First-principles data

Calculations on Ru₂PtCuAl₂(110) in P4/mmm, no. 123 (8.5 Å film) with DFT-HSE06 yield a workfunction of 4.74 eV. Calculations on the (11-20) surface of Ti4C2PSe in P-6m2 (6.4 Å film) with DFT-PBEsol yield a workfunction of 4.20 eV. With DFT-HSE06, we obtain for UAsS(100) in P4/nmm, no. 129 (9.5 Å film) a workfunction of 3.83 eV. Calculations on the (110) surface of AgCd in Pm-3m (9.4 Å film) with DFT-r2SCAN (remark: doubtful: the cells may differ in a second way, such as a distortion that only some of them made, so their differences needn't come from the stated change) yield a workfunction of 4.34 eV. Calculations on a (100) slab of Ni₃Ge (about 9 Å thick) with DFT-HSE06 yield a workfunction of 4.74 eV. Calculations on the (100) surface of Sr2Au2Sb in Immm (11.4 Å film) with BLYP yield a workfunction of 2.60 eV. With DFT (LDA), we obtain for Cu₈In(100) in I4/mmm, no. 139 (15.5 Å film) a workfunction of 4.40 eV. With MVS, we obtain for L12 Cu₃Zn(111) (4.2 Å film) (remark: doubtful) a workfunction of 4.54 eV. With DFT-r2SCAN, we obtain for scandium antimonide(11-20) in P6₃/mmc, no. 194 (10.2 Å film) a workfunction of 4.34 eV. With DFT-PBEsol, we obtain for Pt₈Ag(0001) in P-31m, no. 162 (13.6 Å film) a workfunction of 5.80 eV. With WC, we obtain for the (10-10) surface of RhGe4 in P3121 (3.6 Å film) a workfunction of 4.57 eV. Calculations on Y₅Ru₄Ni(101) in P4/mmm, no. 123 (6.6 Å film) with MVS yield a workfunction of 3.31 eV.